Calculated properties

When In vacancy in InAlTe3 [Cc] is calculated with r2SCAN+rVV10 with HSE06 band edges, the emission FWHM at 300 K for hole capture in charge state -2 is 0.36 eV.

When a tantalum interstitial (Ta_i) in T-yttrium orthotantalate [No. 88] is calculated with r2SCAN with HSE06 band edges (remark: further charges may be stable), the emission FWHM at 300 K for hole capture in charge state +3 is 0.68 eV.

When Co on Mg's site in Mg2Cd2Te3Se [C2] is calculated with r2SCAN+rVV10 with HSE06 band edges, the emission FWHM at 300 K for hole capture in charge state -1 is 0.24 eV.

When a scandium atom occupying a magnesium lattice site (Sc_Mg) in Mg3As2 (trimagnesium diarsenide) [No. 206] is calculated with r2SCAN with HSE06 band edges (remark: further charges may be stable), the emission FWHM at 300 K for hole capture in charge state 0 is 0.24 eV.